Simulation summary

TASK run on H-decorated O vacancy near the interface of amorphous HfO2 on amorphous Al2O3, 0.1 Å into the a-Al2O3 from interface 1 (remark: one site in one model; the glass itself may hold the carrier; the same calculation in HSE06 missed its lab check) finished: transition level above valence band of amorphous HfO2 (+1/-1) = 4.66 eV
HISS run on V_O near the a-SiO2/β-Ga2O3(010) interface, 0.8 Å into the β-Ga2O3 from interface 1, at a site bonded to 2 Ga + 1 Si, Fermi level at the VBM of β-Ga2O3, against O2 molecules (remark: one site in one model; includes a wider rearrangement of the stack; not checked against measurements) finished: formation energy (charge +2) = -1.76 eV
DD-PBE0 on HSE06 geometries run on α-quartz silicon(IV) oxide, tin–zirconium defect pair (Sn_Si–Zr_Si), charge +1, spin 1/2, about C1 symmetry, nucleus: Si with 4 O at 1.61 to 1.62 Å, 4.73 Å from the atom with the most spin (remark: the isotropic part lacks core polarization) finished: isotropic ²⁹Si hyperfine coupling a = 0.70 MHz, axial ²⁹Si hyperfine coupling b (A∥ = a + 2b) = -0.10 MHz
PBEsol on r2SCAN+rVV10 geometries run on slab model of the orthorhombic Pca21 Hf0.5Zr0.5O2 (101) surface (free-standing, 4 cation layers), clean slab, c as the polar axis, Hf layers alternating with Zr layers (remark: not checked against measurements; it may have no barrier to the lower form; only metastable) finished: vacuum level at the polarization's positive face minus that at its negative face = -0.87 eV
HSE06 on r2SCAN geometries run on AlAs (F-43m) with 6.25% of the Al atoms replaced by C (1.4×10²¹ cm⁻³), neutral dopants on a regular lattice, r2SCAN cell of the dopant-free crystal, SOC off (remark: not checked against measurements) finished: share of the conduction band edge on C = 5.9 %, spin splitting of the conduction band edge (minority minus majority) = 0.058 eV
LAK on r2SCAN geometries run on amorphous Ga-Zn oxide (Ga:Zn = 5:1), Zn atom (bonded to 4 O; 3.02 Å from the defect) at interstitial H (charge -1; as a hydroxyl; nearest metals Ga at 2.4 Å, Ga at 2.5 Å, Ga at 2.5 Å, Ga at 2.7 Å and Ga at 2.9 Å) (remark: such values missed their lab check; a learned potential made the glass; metals trap two of the electrons; includes a lasting rearrangement of the glass) finished: quadrupole coupling C_Q of ⁶⁷Zn = -13.9 MHz
RPBE at r2SCAN's lattice run on cubic MgO (magnesium monoxide) [Fm-3m], boron–fluorine defect pair (B_Mg–F_O), charge -1, C1 but nearly Cs symmetry, local vibrational mode: the only one, mainly a stretch of O-B (remark: its lab check passed, but had no case like this) finished: harmonic wavenumber = 967 cm-1
DFT-r2SCAN run on In-Ga-Zn oxide (amorphous, 1:4:1 metal atomic ratio), Ga atom (bonded to 5 O; 2.83 Å from the defect) at interstitial H (charge +1; as a hydroxyl; nearest metals Zn at 2.5 Å, Ga at 2.6 Å, In at 2.6 Å, Ga at 2.8 Å and Ga at 2.8 Å) (remark: such values missed their lab check; a learned potential made the glass; includes a lasting rearrangement of the glass) finished: quadrupole coupling C_Q of ⁷¹Ga = -17.0 MHz, field-gradient asymmetry η = 0.71
DFT-r2SCAN run on O vacancy with added NH near the interface of amorphous Al2O3 on ZnO(11-20), 0.5 Å into the a-Al2O3 from interface 1 (remark: one site in one model; the glass itself may hold the carrier; its depth differs with its charge; the same calculation in HSE06 missed its lab check) finished: transition level above valence band of ZnO (+2/0) = 0.27 eV
DFT-HSE06 run on wurtzite gallium mononitride, manganese–fluorine defect pair (Mn_Ga–F_i), charge -1, spin 2, about Cs symmetry, nucleus: Ga with 4 N at 1.89 to 1.96 Å, 3.23 Å from the atom with the most spin, mean of 2 alike (remark: the isotropic part lacks core polarization) finished: isotropic ⁶⁹Ga hyperfine coupling a = 8.84 MHz, axial ⁶⁹Ga hyperfine coupling b (A∥ = a + 2b) = 0.73 MHz
PBEsol on rescaled r2SCAN geometries run on hexagonal Hf (hafnium metal) [P6_3/mmc], F–vacancy complex (remark: not checked against measurements) finished: log10 of the vacancies per host atom needed to trap half of the F (100 °C) = -10.2, log10 of the vacancies per host atom needed to trap half of the F (400 °C) = -6.0, log10 of the vacancies per host atom needed to trap half of the F (800 °C) = -4.1
RPBE on rescaled r2SCAN geometries run on orthorhombic NiSi (nickel monosilicide) [Pnma], O_i diffusion (remark: not checked against measurements) finished: migration barrier for diffusion in three dimensions (without zero-point energy) = 0.84 eV, migration barrier for diffusion in three dimensions (with zero-point energy from r2SCAN) = 0.81 eV
DFT-r2SCAN run on hexagonal Zr (zirconium) [P6_3/mmc], scandium diffusion by exchange with a vacancy, replacing zirconium, with a zirconium-site vacancy as its partner finished: magnetic moment of Sc (in the lowest state) = 0 μB, relaxation volume (in the lowest state) = -9.7 Å³, shortest Sc-Zr distance (in the lowest state) = 3.18 Å
RPBE run on single Sb adatom on uncoated NiAl(110) (remark: the same calculation in r2SCAN+rVV10 missed its lab check on barriers) finished: hopping diffusion barrier in the easiest direction = 0.474 eV, hopping diffusion barrier in the second easiest direction = 0.522 eV
optB88-vdW//rev-vdW-DF2 run on CCHCH2O* dissociation to CH2CHC* + O* at the (111) surface of platinum (remark: the same calculation in rev-vdW-DF2 missed its lab check) finished: activation barrier from the adsorbed reactant = 1.08 eV
HSE06 on r2SCAN geometries run on a-InZnO (In:Zn = 1:5), Zn atom (bonded to 4 O; 3.97 Å from the defect) at an O vacancy (charge 0; the missing O was bonded to 1 In and 3 Zn; nearest metals Zn at 1.3 Å, Zn at 1.5 Å, Zn at 2.1 Å, In at 2.6 Å and In at 3.4 Å) (remark: such values missed their lab check; a learned potential made the glass; includes a lasting rearrangement of the glass) finished: quadrupole coupling C_Q of ⁶⁷Zn = 23.9 MHz